B3LYP-D4/C-PCM gives TS1 (In(OH)2(H2O)-SbH2 + HBr, In–Sb cleavage, InSb cluster model, aq.) (3 further explicit waters, etchant at 1 mol/L, its parts already together, a path on which the metal first binds the new group; at this point: In-Br forms) (remark: the vibrations don't confirm a saddle) an In–Sb distance to the leaving group of 2.773 angstrom, a magnitude of the imaginary vibrational frequency of 30 1/cm, a r(In–Br, forming) of 3.333 angstrom and an angle between the forming bond and the leaving-group bond of 90 °.